{"formula": "MgSn2CdS4", "sg": "Cmmm", "xc": "r²SCAN", "volume [Å³/atom]": 21.8}
{"formula": "Ti₂ZnSn", "sg": "#47", "case": "pressure: 6 GPa", "xc": "GGA-PBE", "lowest optical phonon at the zone centre (negative if imaginary) [cm⁻¹]": 116.4}